First-principles data

With vdW-DF3-opt1, we obtain for LiTlO (R-3m) a minimum optical phonon frequency ω_min at the Γ point (imaginary modes negative) of 37.04 1/cm.

Calculations on monoclinic AlBaN3Si (P21, #4) with hybrid DFT (HSE06) yield a minimum optical phonon frequency ω_min at the Γ point (imaginary modes negative) of 111.8 1/cm.

With DFT (r2SCAN), we obtain for ZrPt2Ga (P63/mmc) a minimum optical phonon frequency ω_min at the Γ point (imaginary modes negative) of 62.63 1/cm.

With hybrid DFT (HSE06), we obtain for orthorhombic yttrium silver sulfide (YAgS2) (P212121, #19) a minimum optical phonon frequency ω_min at the Γ point (imaginary modes negative) of 29.19 1/cm.

With DFT-PBEsol, we obtain for trigonal potassium hexafluororuthenate(V) (P312, #149) a minimum optical phonon frequency ω_min at the Γ point (imaginary modes negative) of 23.04 1/cm.

Calculations on HfPdCuSn2 (I-4m2) with vdW-DF-cx yield a minimum optical phonon frequency ω_min at the Γ point (imaginary modes negative) of 58.71 1/cm.

Calculations on orthorhombic Al3As3Ga2Sb2 (Imm2, #44) (-1.5% (001) biaxial strain) with DFT-PBEsol yield a minimum optical phonon frequency ω_min at the Γ point (imaginary modes negative) of 46.86 1/cm.

With HSE03, we obtain for tetragonal WRu2Ni intermetallic (P4/mmm, #123) a minimum optical phonon frequency ω_min at the Γ point (imaginary modes negative) of 105.5 1/cm.

Calculations on orthorhombic Co4NbTa4W2Zr (Amm2, #38) (under biaxial strain of +1.5% in the (001) plane, other dimensions fixed) with DFT-PBEsol yield a minimum optical phonon frequency ω_min at the Γ point (imaginary modes negative) of 77.83 1/cm.

Calculations on orthorhombic tin silicide (SnSi7) (Amm2, #38) with DFT (r2SCAN) yield a minimum optical phonon frequency ω_min at the Γ point (imaginary modes negative) of 67.30 1/cm, an average lattice thermal conductivity at 300 K of 50.28 W/(m K) and a mean phonon thermal conductivity κph at 300 K, excluding phonon-isotope scattering of 55.80 W/(m K).

Calculations on hexagonal nickel gallium arsenide (Ni4GaAs3) (P-6m2, #187) with DFT-PBEsol yield a minimum optical phonon frequency ω_min at the Γ point (imaginary modes negative) of 86.69 1/cm.

With SevenNet-l3i5 (machine-learned potential), we obtain for monoclinic lead selenide (Pb5Se7) (C2/m, #12) a minimum optical phonon frequency ω_min at the Γ point (imaginary modes negative) of -135.9 1/cm.

With DFT (LDA), we obtain for tetragonal AsSc2Se (P4/mmm, #123) a minimum optical phonon frequency ω_min at the Γ point (imaginary modes negative) of 99.32 1/cm.

Calculations on rhombohedral cadmium mercury sulfide (CdHgS2) (R3m, #160) with Stillinger-Weber (force field) yield a minimum optical phonon frequency ω_min at the Γ point (imaginary modes negative) of 44.83 1/cm.

With DFT (r2SCAN), we obtain for monoclinic CGeSiSn (Cc, #9) (at p = 10 GPa) a minimum optical phonon frequency ω_min at the Γ point (imaginary modes negative) of 98.65 1/cm.

With PET-OMAD-S (machine-learned potential), we obtain for Ga4AlN4Sb (R3m) a minimum optical phonon frequency ω_min at the Γ point (imaginary modes negative) of 22.90 1/cm.